When a Ru3V(0001) slab (space group P63/mmc, no. 194) (6.3 Å film) is calculated with r2SCAN meta-GGA, the calculated bandgap is 0.00 eV.